Task: estimate the r²SCAN result for a Sn-on-Ge substitution (Sn_Ge) in WSiGe (space group Cmmm, orthorhombic) (12.5% Sn-doped).
Answer: electronic DOS in a window of about ±0.4 eV centered on the Fermi energy 0.162 states/eV per atom

Task: estimate the r²SCAN result for a neutral Ti vacancy (V_Ti) in beta-Ti₃Au (space group Pm3̄n, cubic) (Au-rich limit, 32-atom supercell).
Answer: energy of formation 2.11 eV

Task: estimate the PBE result for Ag₂Na₂OTe (space group Cmm2, orthorhombic).
Answer: average volume per atom 28.9 Å^3/atom

Q: What does PBE+D3(BJ) give for a neutral Sb vacancy (V_Sb) (site 6 of 6) in Sb₂SeTe₂ (space group P1, triclinic) (30 atoms per supercell, pure elements as reference) (remark: doubtful)?
A: The energy of formation is 1.38 eV.

Task: estimate the non-SCC DFTB (tight binding) result for the (100) surface of stishovite (SiO2) (space group P42/mnm) (6.3 Å film).
Answer: E_surf 0.87 J m⁻²
Experiment gives SiO2 (amorphous) a mean surface energy of 0.259 J/m² (296 K, surface enthalpy, dried precipitated silica gel, heat of solution calorimetry).

Q: What does r²SCAN give for the (112̄0) facet of Li₂HCl (space group R3̄m, rhombohedral) (11.6 Å slab)?
A: The E_surf is 0.30 J m⁻².

Q: What does r²SCAN give for a (100) film of NbWSi4 (about 8 Å thick ({001} on the underlying tetragonal axes), with As for the outermost Si)?
A: The electron work function is 4.81 eV.

Q: What does PBE+D3(BJ) give for AgGaBr₄ (space group C2/m, monoclinic)?
A: The effective mass of electrons is 0.35 mₑ.

Q: What does PBEsol give for a neutral O vacancy (V_O) (site 2 of 3) in NbTi₃O₈ (space group Cmmm, orthorhombic) (24-atom supercell)?
A: The electronic DOS in a window of about ±0.4 eV centered on the Fermi energy is 0.489 states/eV per atom.

Task: estimate the PBEsol result for a sheet of VCrBr3Cl3 (remark: doubtful: the cell and its end members may not have kept one structure).
Answer: mixing enthalpy ΔH_mix with respect to VCrCl₆ and VCrBr₆ in the same 2D structure 1.395 meV atom⁻¹

Task: estimate the LDA result for a Ga-on-Al substitution (Ga_Al) (site 2 of 3) in MoAl₅ (space group P6₃22, hexagonal) (1 out of 30) (remark: doubtful: it includes the strain energy of another functional's geometry).
Answer: substitution energy 0.37 eV

Q: What does PBEsol give for Ge substituting for Bi in InCo3BiS2 (space group R-3m) (1 in 4)?
A: The cell length a is 5.271 Å, the c lattice constant is 13.29 Å, the average distance from the impurity site to the 8 nearest atoms is 2.611 Å and the relative change in volume per atom is -2.408 %.